{"formula": "ordered V2Ge0.5Si0.5N", "sg": "#187", "case": "(11-20) surface plane, film 5.9 angstroms in thickness", "xc": "DFT-PBEsol", "work function [eV]": 4.0}